We ran harmonic transition-state theory on RPBE//rev-vdW-DF2 on the reaction Al(CH3CH(CH2)CH3)2(dmap)* → Al(CH3CH(CH2)CH3)2* + dmap* on Al-terminated NiAl(100) (dmap: 1-dimethylamino-2-propoxide) and found that its log10 of the forward rate constant in s⁻¹ (200 °C) is 11.1, its log10 of the forward rate constant in s⁻¹ (300 °C) is 11.6, its log10 of the forward rate constant in s⁻¹ (400 °C) is 12.0, its log10 of the backward rate constant in s⁻¹ (300 °C, per site at unit coverages) is 6.7 and its log10 of the reaction probability per collision from the gas (300 °C) is -5.3. When MgZnO$_2$ (Pmc21) with 6.25% of the Mg sites occupied by Mo (1.3×10²¹ cm⁻³) (ordered alloy, periodic array of neutral dopants, at the undoped r2SCAN lattice, site symmetry 1, no spin-orbit coupling) is calculated with LAK on r2SCAN geometries (remark: the same calculation in HSE06 missed its lab check; another form is close in energy, and other methods may prefer it), the Fermi level above the valence band edge is 3.884 eV, the rise of the absorption edge is 1.030 eV, the optical effective mass of the electrons is 0.569 m_e and the unscreened plasma energy is 1.79 eV. When the reaction Ti(CH3)Cl3* → Ti(CH2)Cl3* + H* on Si/Ti-terminated C54-TiSi2(131) (axes a < b < c) is calculated with rev-vdW-DF2 (remark: this method puts whole depositions too far uphill), the reaction energy (each species adsorbed separately) is -0.29 eV. When the etch step (*Si)2(*SiH)SiBr + Br2(g) → (*Si)(*SiH)SiBr2 + *SiBr (Br2 breaking the Si-Si back bond) on Si(100)(2×1) with two H atoms per dimer (one on each Si) (1.18 nm² surface cell) is calculated with r2SCAN+rVV10 (remark: its k-points omit Γ, so the gap may be too wide), the calculated gap of the thin slab with its surface states (before the step) is 1.67 eV and the calculated gap of the thin slab with its surface states (after the step, with any gaseous product gone) is 1.72 eV. When the reaction HCOOH* → COOH* + H* on Mo(321) precovered with 3.0 (CH3)3CN per nm² (1.67 nm² cell) is calculated with harmonic transition-state theory on optB88-vdW//rev-vdW-DF2 (remark: the same calculation in rev-vdW-DF2 missed its lab check on clean surfaces' barriers; the layer has a lower arrangement that the search missed; counts from the reactant's rearranged layer; the search may have missed a lower arrangement of the layer; any barrier to entering the layer is left out), the log10 of the reaction probability per collision from the gas (300 °C, if the layer doesn't block it) is 0.0. We ran rev-vdW-DF2 on an ordered monolayer of the silanetriol C8H20O3Si (O-H* + R-Si(OH)3 → O-Si(OH)2R* + H2O, R = octyl) on hydroxylated rutile SnO2(110), with 4.7 terminal OH and 4.7 bridging OH per nm² (grafting density 4.66 molecules/nm², 2 per simulation cell) (remark: this kind of calculation missed its lab check; sensitive to the slab's thickness; the silanes aren't cross-linked) and found that its monolayer thickness (from the uncoated surface's top atom to the molecules', not counting H) is 11.3 Å. We ran rev-vdW-DF2 on the reaction Si2H6* → 2 SiH3* on Co/Si-terminated CoSi(100) precovered with 2.6 acac per nm² (1.56 nm² cell, acac: acetylacetonate) (remark: this method missed its lab check on clean surfaces' barriers; the barrier may be too high, as the path starts above the reactants' lowest state; the clean surface's cell may differ in width) and found that its energy of the transition state less that on the clean surface, both relative to the gas is 2.40 eV. When a Hf atom (bonded to 4 O at 1.95 to 2.24 Å and 1 Hf at 3.16 Å; 1.7 Å from the defect's centre; 1.0 Å into the monoclinic HfO2 from the interface) at an O vacancy (charge -1; spin moment 1 μB; 0.8 Å into the monoclinic HfO2 from the interface) in a stack of (001)-oriented monoclinic HfO$_2$ on amorphous SiO$_2$ is calculated with HSE06 ΔSCF (remark: atoms' shifts narrowly missed their lab check; one small model of the interface; the mean of any spin-split line; includes a move of the unpaired electrons, which photoemission may not show; the frozen core made Hf's shifts 21% too large in test molecules), the core-level Hf 4f binding-energy shift (relative to the same atom without the defect) is -1.44 eV. When an ordered monolayer of the carboxylic acid C8H8O2 (R-COOH → RCOO* + H*, R = benzyl, H* on a surface anion) on clean AlN(10$\bar{1}$0) surface is calculated with r2SCAN+rVV10 on rev-vdW-DF2 geometries (remark: not checked against measurements; a small difference, which magnifies errors), the reaction energy per added molecule (on going from 2.59 to 3.24 per nm², negative if favourable) is -5.2 eV and the reaction energy per added molecule (on going from 3.24 to 4.32 per nm², negative if favourable) is -2.6 eV. We ran RPBE//r2SCAN+rVV10 on the etch step *Zr + *OH + HCl(g) + H2O(g) → *Zr-Cl + H2O(g) + H2O(g) (HCl turning OH into H2O, with H2O as the proton's relay) on hydroxylated monoclinic ZrO$_2$($\bar{1}$11) carrying 2.3 on-top (terminal) OH, 2.3 bridging OH and 2.3 H$_2$O per square nanometre (1.33 nm² surface cell) (remark: not checked against measurements) and found that its co-adsorption energy of both molecules before reaction (negative if bound) is -0.22 eV, its reaction energy (from the separated reactants to the separated products) is -0.46 eV, its reaction energy (from the separated reactants to the separated products, at the best site found) is -0.41 eV, its reaction energy (from the separated reactants to the adsorbed products, before desorption) is -0.99 eV and its desorption energy of both gaseous products is 0.54 eV. We ran binary-encounter-Bethe (BEB) theory on Hartree-Fock orbitals with an ωB97M-V threshold on gaseous SnMeCl2 (name: dichloro(methyl)tin) (remark: this method missed its lab check) and found that its peak total electron-impact ionization cross section is 12.9 Å². We ran optB88-vdW//rev-vdW-DF2 on the reaction Ir(CH2CHCHCH2)(Cp)* → Ir(CH2CHCHCH2)* + (Cp)* on Ir(211) precovered with 7.7 O per nm² (1.82 nm² cell) (remark: the same calculation in rev-vdW-DF2 missed its lab check on clean surfaces' barriers; the barrier may be too high, as the path starts above the reactants' lowest state; the clean surface was searched harder than the layer; DFT didn't follow the whole path; the clean surface's value is doubtful) and found that its energy of the transition state less that on the clean surface, both relative to the gas is 3.90 eV.